DFT results

Fe₃Al₂Si₃ (space group P1̄), tantalum atom occupying an iron lattice site (Ta(Fe)) (12-fold site), 1 in 12 by AM05 => calculated HOMO-LUMO gap 0.081 eV
InGa2PAs2 (space group P3m1), Si substituting for P (site 2 of 2), 1 in 8 by GGA-PBEsol => calculated HOMO-LUMO gap 0.000 eV
stannite Cu₂ZnGeS₄ (space group I4̄2m), molybdenum atom occupying a copper lattice site (Mo(Cu)), 1 in 10 by HSE => calculated HOMO-LUMO gap 0.000 eV
PbSn₃Te₄ (space group Cmmm), copper atom occupying a tin lattice site (Cu(Sn)) (site 1 of 2), 1 in 12 by r2SCAN+rVV10 => calculated HOMO-LUMO gap 0.000 eV